Computed values

r2SCAN on r2SCAN+rVV10 geometries predicts that a C atom (in C2H5N; bonded to 2 H and N, and to Ir of the surface) of the adsorbed product of the step NMe2* → MeN=CH2* + H* (earlier: NMe2 is adsorbed alone) on clean Ir(111) (surface concentration Γ = 0.98 nm⁻²) (remark: the product may have lower forms) has a Bader charge of C (ground state) of 0.28 e, a Bader charge of C (with the core hole, counting its charge) of -0.71 e and an adsorbate's gain of Bader electrons with the core hole (which overstates the charge transfer) of 0.80. r2SCAN on r2SCAN+rVV10 geometries gives a C atom (in a molecule with no bond to the surface; bonded to H and 2 N) of intact adsorbed imidazole on (101) surface of α-cristobalite SiO₂ bearing 2.4 trimethylsiloxy and 2.4 OH groups per square nanometer (surface concentration Γ = 0.61 nm⁻²) (remark: one of several forms of this termination) a Bader charge of C (ground state) of 1.04 e, a Bader charge of C (with the core hole, counting its charge) of -0.21 e and an adsorbate's gain of Bader electrons with the core hole (which overstates the charge transfer) of 0.10. r2SCAN on r2SCAN+rVV10 geometries gives a C atom (bonded to 3 H and Si; C-Si 1.83 Å; one of 2 alike) of intact adsorbed SiMe3Cl on clean β-Si₃N₄(101̄0) surface (surface concentration Γ = 0.76 nm⁻²) (remark: at best metastable, as a reacted form is lower) a Bader charge of C (ground state) of -0.85 e, a Bader charge of C (with the core hole, counting its charge) of -1.48 e, an adsorbate's gain of Bader electrons with the core hole (which overstates the charge transfer) of 0.09 and a range of the initial-state C 1s shifts over the like atoms (highest less lowest) of 0.07 eV. r2SCAN on r2SCAN+rVV10 geometries gives a C atom (bonded to 2 H, N and C) of intact adsorbed (3-aminopropyl)triethoxysilane on Ru(0001), with a full layer of H in fcc hollows (coverage 0.63 per nm²) (remark: at best metastable, as a reacted form is lower) a Bader charge of C (ground state) of 0.34 e, a Bader charge of C (with the core hole, counting its charge) of -0.76 e and an adsorbate's gain of Bader electrons with the core hole (which overstates the charge transfer) of 0.32. r2SCAN on r2SCAN+rVV10 geometries gives a C atom (bonded to 3 H and N; C-N 1.47 Å; one of 2 alike) of intact adsorbed HfCp(NMe2)3 on hydroxylated w-ZnO(0001) with a bridging OH coverage of 5.6 nm⁻² (surface concentration Γ = 0.92 nm⁻²) (remark: the slab has an unscreened polarization field; partly dissociated, with a bond stretched by over 18%; a bond of the surface opens) a Bader charge of C (ground state) of 0.31 e, a Bader charge of C (with the core hole, counting its charge) of -0.78 e and an adsorbate's gain of Bader electrons with the core hole (which overstates the charge transfer) of 0.15. r2SCAN on r2SCAN+rVV10 geometries predicts that a C atom (bonded to 3 F and I) of intact adsorbed CF3I on clean Cu(111) (surface concentration Γ = 1.14 nm⁻²) has a Bader charge of C (ground state) of 1.82 e, a Bader charge of C (with the core hole, counting its charge) of 1.00 e and an adsorbate's gain of Bader electrons with the core hole (which overstates the charge transfer) of 1.04. r2SCAN on r2SCAN+rVV10 geometries gives a C atom (in C2H5; bonded to 3 H and C) of the adsorbed product of the step AlEt3 → AlEt2* + Et* on bare TiN(100) (coverage 0.86 per nm²) (remark: the product may have lower forms) a Bader charge of C (ground state) of -0.01 e, a Bader charge of C (with the core hole, counting its charge) of -1.09 e and an adsorbate's gain of Bader electrons with the core hole (which overstates the charge transfer) of 0.51. r2SCAN on r2SCAN+rVV10 geometries gives a C atom (bonded to O and 2 C; one of 2 alike) of intact adsorbed 2,2,6,6-tetramethyl-3,5-heptanedione (enol) on hydroxylated monoclinic HfO₂ (1̄11) facet with 2.3 terminal OH and 2.3 μ-OH groups per nm² (surface concentration Γ = 0.57 nm⁻²) (remark: at best metastable, as a reacted form is lower; less sure, as electrons probably drifted into a level that the hole pulls down) a Bader charge of C (with the core hole, counting its charge) of -0.47 e and an adsorbate's gain of Bader electrons with the core hole (which overstates the charge transfer) of 0.15. r2SCAN on r2SCAN+rVV10 geometries predicts that a C atom (bonded to 3 H and C; one of 3 alike) of intact adsorbed NEt3 on clean Co(0001) (surface concentration Γ = 1.19 nm⁻²) (remark: the hole is probably overscreened in this small cell) has a Bader charge of C (with the core hole, counting its charge) of -1.12 e and an adsorbate's gain of Bader electrons with the core hole (which overstates the charge transfer) of 0.38. r2SCAN on r2SCAN+rVV10 geometries predicts that a C atom (in C4H12NSi; bonded to 2 H, N and C; one of 2 alike) of reacted SiH2(NEt2)2 (split into C4H12NSi (on Si) and C4H10N (on Si)) on bare Si(100), with buckled dimers (p(2×2)) (coverage 0.42 per nm²) (remark: other products may be lower) has a Bader charge of C (ground state) of 0.26 e, a Bader charge of C (with the core hole, counting its charge) of -0.82 e, an adsorbate's gain of Bader electrons with the core hole (which overstates the charge transfer) of 0.36 and a range of the initial-state C 1s shifts over the like atoms (highest less lowest) of 0.24 eV. r2SCAN on r2SCAN+rVV10 geometries predicts that a C atom (in CH3O3S; bonded to 3 H and S) of reacted MeSO3H (split into CH3O3S (on Ti) and H (on O)) on hydroxylated (001) surface of anatase TiO₂ with 4.7 terminal OH groups per nm² (surface concentration Γ = 0.78 nm⁻²) (remark: the real surface's full reconstruction is left out; other products may be lower) has a Bader charge of C (ground state) of -0.18 e, a Bader charge of C (with the core hole, counting its charge) of -1.19 e and an adsorbate's gain of Bader electrons with the core hole (which overstates the charge transfer) of 0.15. r2SCAN on r2SCAN+rVV10 geometries gives a C atom (in C5HF6O2; bonded to O and 2 C; one of 2 alike) of reacted hexafluoroacetylacetone (enol) (split into C5HF6O2 (on Y) and H (on O)) on hydroxylated bixbyite Y2O3(111), with 3.1 bridging OH per nm² (coverage 0.52 per nm²) (remark: other products may be lower; less sure, as electrons probably drifted into a level that the hole pulls down) a Bader charge of C (with the core hole, counting its charge) of -0.23 e and an adsorbate's gain of Bader electrons with the core hole (which overstates the charge transfer) of 0.39.